hexagonal Y₆FeGa₂ [P6̄2m, No. 189] | r2SCAN | net magnetic moment μ: 0.00 μ_B/atom
Pd4B [I41/amd] | r2SCAN | σ_abs/V for a small spherical nanoparticle in water at λ = 400–700 nm: 20 μm²/μm³ | σ_abs/V for a small spherical nanoparticle in water at λ = 700–1350 nm: 4.9 μm²/μm³
C16H17N3O4 [P-1] | r2SCAN+rVV10 | DOS effective mass m_d* of the conduction band: 9.6 m₀ | N_C (300 K): 7.5e+20 cm⁻³ | splitting between the lowest and second-lowest conduction bands: 0.02 eV | effective mass of a hole (m*_h): 2.1 m₀ | density-of-states mass m_d* for holes: 5.1 m₀ | N_v at room temperature: 2.9e+20 cm⁻³
tetragonal NiNb₂O₆ [P4₂/mnm, No. 136] | r2SCAN+U | Néel temperature T_N: 1.8 K | magnetic ordering temperature in the mean-field approximation: 17 K | Curie-Weiss temperature θ_CW: -16 K [measured: NiNb2O6 (Pbcn): Néel temperature 6 K (single crystal, magnetic susceptibility)]
orthorhombic CoNiPd₂As₂ [Ibam, No. 72] | r2SCAN | G-modulus: 31.0 GPa | Young's modulus: 87.5 GPa | Poisson ratio: 0.41 | crystal density: 9.57 g/cm3 | K: 164 GPa | universal elastic anisotropy (A_U): 0.97
tetragonal SrPd₄Si₄ [P4₂/nmc, No. 137] | r2SCAN | unscreened plasma energy of the conduction electrons: 3.66 eV | lowest bare plasma energy over all polarisations: 3.47 eV | lowest plasmon excitation energy: 16.65 eV | opaque-surface solar absorptance α_sol: 44 % | luminous transmittance of a 10 nm thick film: 23 % | hyperbolic bandwidth: 0.00 eV
monoclinic K₅AmO₆ [C2/m, No. 12] | HSE06 | computed bandgap energy: 2.07 eV
triclinic CrSi₄P₄ [P1, No. 1] | r2SCAN | bulk modulus B_0: 100 GPa
tetragonal Ba₂CaPd₄Bi₃ [P4̄m2, No. 115] | r2SCAN+rVV10 | number of electrons in occupied 5p states per Ba atom: 6.0 | mean energy of the filled barium 5p states measured from the Fermi level: -13.77 eV | number of electrons in occupied 4d states per Pd atom: 9.5 | mean energy of the filled palladium 4d states measured from the Fermi level: -2.90 eV | number of electrons in occupied 6s states per Bi atom: 1.8 | mean energy of the filled bismuth 6s states measured from the Fermi level: -11.15 eV
LiScSi₂O₆ clinopyroxene [C2/c, No. 15] | r2SCAN shifted to the HSE06 gap | direct absorption onset at α = 1 μm⁻¹: 7.21 eV | computed E_onset − E_g: 0.13 eV | direct absorption onset at α = 10 μm⁻¹: 7.39 eV | direct-transition absorption coefficient α(589 nm): 0.00 per μm | ideal PCE at 0.5 μm absorber thickness (direct transitions only): 0.0 %
monoclinic CuZnV₂O₇ [C2, No. 5] | r2SCAN | magnetic moment at the Cu site: 0.68 Bohr magnetons
Hf2NbSi2 [P4/mbm] | r2SCAN | absorptive part ε_2 of the interband dielectric function averaged from 800 to 2500 nm: 31
trigonal YMgPd₂Ga₂ [P3̄m1, No. 164] | r2SCAN | σ_abs/V for a small spherical nanoparticle in water at λ = 400–700 nm: 31 μm²/μm³ | σ_abs/V for a small spherical nanoparticle in water at λ = 700–1350 nm: 3.5 μm²/μm³
orthorhombic Rb₂AuTaS₄ [Fddd, No. 70] | HSE06 | computed bandgap energy: 2.73 eV
tetragonal YAu₂InGa [P4/nmm, No. 129] | r2SCAN | Drude plasma frequency: 5.52 eV | Fermi velocity v_F (rms): 7.45 ×10⁵ m/s | ρ_0λ product: 12.8 ×10⁻¹⁶ Ω m² | minimum plasma energy ħω_p: 5.35 eV | maximum plasma frequency: 5.61 eV | resistivity × MFP along the best axis: 12.1 ×10⁻¹⁶ Ω m²
RhRuTaO6 [P42nm] | r2SCAN | bulk modulus B_0: 258 GPa